Q: What does HSE give for double perovskite Ca$_2$ScSbO$_6$?
A: The computed energy gap is 5.79 eV.

Task: estimate the r²SCAN result for CaAu$_5$Zn$_2$ (space group Immm, No. 71).
Answer: mean atoms-in-molecules (AIM) basin volume for Ca 14.4 Å3, mean atoms-in-molecules (AIM) basin volume for Au 22.7 Å3 and mean atoms-in-molecules (AIM) basin volume for Zn 13.2 Å3

Q: What does HSE give for Rb$_2$YbNb$_2$O$_7$ (space group I4/mmm, No. 139)?
A: The computed energy gap is 0.15 eV.

Q: What does r²SCAN give for SrP$_2$O$_6$ (space group P2$_1$/c, No. 14)?
A: The m*$_{DOS}$ (electrons) is 0.53 m_0, the conduction band effective density of states N$_c$ at 300 K is 9.6e+18 cm^-3, the energy separation to the next conduction band is 0.31 eV, the effective mass of holes is 20 m_0, the m$_h$* (DOS) is 15 m_0 and the effective density of states at the valence band edge at 300 K is 1.4e+21 cm^-3.

Task: estimate the r²SCAN result for Zr$_2$TaC$_3$ (space group I4/mmm, No. 139) (remark: metallic, and in good metals electrons carry most of the heat).
Answer: electronic thermal conductivity from the Wiedemann–Franz law at 300 K 38 W/m-K, bulk/shear modulus ratio 1.30, longitudinal speed of sound 7.70 km/s, shear wave velocity 4.74 km/s, Debye velocity 5.23 km/s, Debye temperature (Θ$_D$) 674 K and lower limit of lattice thermal conductivity 1.8 W/m-K

Q: What does r²SCAN shifted to the HSE06 gap give for Cs2ZnFe(CN)6 (space group Fm-3m)?
A: The direct absorption edge (α = 10 μm⁻¹) is 6.36 eV, the direct absorption coefficient at 589 nm is 0.00 per μm and the ideal solar cell efficiency for a 0.5 μm thick absorber with direct absorption only is 0.0 %.

Q: What does r²SCAN give for V$_2$Os$_3$Si$_2$ (space group R3m, No. 160)?
A: The N(E$_F$) is 0.046 per eV per atom.

Q: What does r²SCAN+rVV10 give for C$_{14}$H$_{12}$ClIN$_2$O$_3$ (space group P$\bar{1}$, No. 2)?
A: The NN C–Cl separation is 1.73 angstrom and the NN C–I separation is 2.09 angstrom.

Q: What does r²SCAN give for Zr$_4$InGe$_7$ (space group I$\bar{4}$m2, No. 119)?
A: The Ge 4s orbital occupancy per atom is 1.4, the centroid of the occupied Ge 4s PDOS (E$_F$ = 0) is -8.88 eV, the Ge 4p orbital occupancy per atom is 2.7 and the centroid of the occupied Ge 4p PDOS (E$_F$ = 0) is -3.47 eV.

Task: estimate the r²SCAN result for BaBeS$_2$ (space group Ama2, No. 40).
Answer: m*$_{DOS}$ (electrons) 2.5 m_0, conduction band effective density of states N$_c$ at 300 K 9.7e+19 cm^-3, energy separation to the next conduction band 0.15 eV, effective mass of holes 1.0 m_0, m$_h$* (DOS) 2.4 m_0 and effective density of states at the valence band edge at 300 K 9.4e+19 cm^-3

Q: What does r²SCAN+rVV10 give for Cd2TeS (space group P-4m2)?
A: The mean Bader effective charge Q$_B$ of Cd is 0.77 e, the mean Bader effective charge Q$_B$ of Te is -0.61 e and the mean Bader effective charge Q$_B$ of S is -0.93 e.

Q: What does r²SCAN shifted to the HSE06 gap give for Li$_2$CeBiS$_4$ (space group P2/m, No. 10)?
A: The direct absorption edge (α = 10 μm⁻¹) is 4.85 eV and the direct absorption coefficient at 589 nm is 0.00 per μm.

Task: estimate the r²SCAN+rVV10 result for BiCl3 (space group P-31m).
Answer: m*$_{DOS}$ (electrons) 0.89 m_0, conduction band effective density of states N$_c$ at 300 K 2.1e+19 cm^-3, energy separation to the next conduction band 0.90 eV, effective mass of holes 1.6 m_0, m$_h$* (DOS) 1.5 m_0 and effective density of states at the valence band edge at 300 K 4.8e+19 cm^-3

Q: What does r²SCAN give for ScCo$_4$Sn$_4$Ge$_2$ (space group I$\bar{4}$2m, No. 121)?
A: The site-projected magnetic moment of Sc is 0.05 Bohr magnetons and the site-projected magnetic moment of Co is 0.29 Bohr magnetons.

Q: What does r²SCAN give for BaCa$_2$Mg$_3$ (space group P4/mmm, No. 123)?
A: The mean atoms-in-molecules (AIM) basin volume for Ba is 35.4 Å3, the mean atoms-in-molecules (AIM) basin volume for Ca is 18.8 Å3 and the mean atoms-in-molecules (AIM) basin volume for Mg is 44.9 Å3.

Task: estimate the r²SCAN result for CrPaSe$_4$ (space group C2/c, No. 15).
Answer: magnetic polarization J 0.25 T